Simulation summary

Calculations on the Si adatom on Pd-terminated Fe2P-type Pd2Si(11-20) (ideal cut, lowest-energy termination) with r2SCAN (remark: not checked against measurements; the vibrations may not be converged with the k-points; a lower path may exist; no saddle was resolved above the path's highest minimum; the saddle point is unconfirmed; this ideal face wouldn't be stable in equilibrium; the crystal distorts easily, so it may depend on the cell; may be far off, as the crystal is nearly unstable; an unusually large prefactor, for which the harmonic approximation is untested) yield a harmonic TST attempt frequency for the [001] hop of 2200 THz.